First-principles data

[WC] Mg6Ga3Si2Ge (space group C2): density of states within about 0.4 eV of the Fermi level = 0.230 states/eV per atom